DFT results

| crystal | theory | remark | result |
|---|---|---|---|
| cubic YZn(110)/α-GaGeTe(0001) interface | r2SCAN+rVV10 | this method failed a lab check: work of separation | work of separation 0.880 J/m² |
| rhombohedral MoB2(10-11)/NaCl-type LaBi(100) interface | r2SCAN+rVV10 | - | work of separation 2.10 J/m²; shortest interatomic distance across the interface 2.54 Å; ΔΦ (film relative to the substrate) 0.518 eV |
| bcc Na(110)/hcp Tl(0001) interface | r2SCAN+rVV10 | - | work of separation 0.776 J/m²; shortest interatomic distance across the interface 3.09 Å; ΔΦ (film relative to the substrate) -0.733 eV |
| GaSe on MoTeS | r2SCAN+rVV10 with HSE06 band edges | - | conduction-band edge of the top layer above that of the bottom layer 1.36 eV |